Simulation summary

crystal & symmetry & case & method & result \\
\hline
MgCd$_{3}$SSe$_{3}$ & #160 & +2% biaxial strain in the (0001) plane & r2SCAN & lowest zone-centre optic mode frequency (negative when imaginary) 30.55 cm-1 \\
chromium silicon telluride & #148 & +2.4% uniaxial strain along [1-100], other dimensions held & r²SCAN+D3(BJ) & lowest zone-centre optic mode frequency (negative when imaginary) 78.07 cm-1 \\
Ga$_{6}$AsSb$_{5}$ & #25 & - & r2SCAN & lowest zone-centre optic mode frequency (negative when imaginary) 46.23 cm-1; average κ$_{L}$ at room temperature 21.93 W/m-K; isotopically pure lattice thermal conductivity κ$_{pure}$ at room temperature, averaged over x, y and z 22.31 W/m-K \\
Y2Ni2Al & Immm & on the lattice of Er2Ni2Al & PBEsol & lowest zone-centre optic mode frequency (negative when imaginary) 131.5 cm-1 \\
fct iron platinum & - & at 12 GPa & MEAM (force field) & lowest zone-centre optic mode frequency (negative when imaginary) 195.3 cm-1 \\
InGa$_{2}$Al$_{3}$Sb$_{6}$ & #156 & +2% biaxial strain in the (11-20) plane & PBEsol & lowest zone-centre optic mode frequency (negative when imaginary) 27.11 cm-1 \\
LiAgAl$_{2}$Se$_{3}$Te & #1 & - & PBEsol & lowest zone-centre optic mode frequency (negative when imaginary) 41.10 cm-1; relative permittivity ε$_{r}$ (electronic contribution, averaged over directions) 6.564; directionally averaged long-wavelength refractive index 2.562 \\
ordered GeS$_{0.2}$Se$_{0.2}$Te$_{0.6}$ & Cm & - & PET-MAD-S 1.6 (machine-learned potential) & lowest zone-centre optic mode frequency (negative when imaginary) 40.73 cm-1 \\